Compound & Symmetry & experimental value & Method & Result \\
\hline
zinc-blende ZnSe & F-43m & a = 5.66 Å (cF8) & PBE & cell length a 5.735 angstrom \\
dimorphite (tetraarsenic trisulfide) & - & - & r2SCAN0 & formation enthalpy -0.14 eV/atom \\
hexagonal AlCe$_3$ & - & - & PBE0 & spin magnetic moment μ$_S$ on the cerium atom 1.20 μ_B \\
beryllium carbide (Be$_2$C) & Fm-3m & a = 4.33 Å (CaF2 type) & LAK & cell length a 4.320 angstrom \\
Bi$_7$F$_{11}$O$_5$ & C2 & - & LDA & formation enthalpy -2.28 eV/atom \\
SmCrO3 & Pnma & - & PBEsol & formation enthalpy -2.83 eV/atom \\
filled skutterudite Fe$_4$P$_{12}$Pr & - & - & r²SCAN & shear modulus (isotropic average) 130 GPa; isotropic modulus of elasticity E 308 GPa; ν$_{iso}$ 0.188; single-crystal elastic constant C11 347 GPa; single-crystal elastic constant C12 73.3 GPa; single-crystal elastic constant C13 73.3 GPa \\
chalcopyrite cadmium tin arsenide & I-42d & a = 6.084, c = 11.916 Å (chalcopyrite) & HSE06+D3 & cell length a 6.058 angstrom; lattice constant c 11.841 angstrom \\